Simulation summary

Calculations on Mg2Au5Zn (space group Pbam, orthorhombic) with r²SCAN yield a maximum ρλ over the transport axes of 12.0 ×10⁻¹⁶ Ω m².
Calculations on Ca3Pt2Sn7 (space group Cmmm, orthorhombic) with r²SCAN yield a width of the hyperbolic region of 0.00 eV and an average interband ε₂ between 800 and 2500 nm of 34.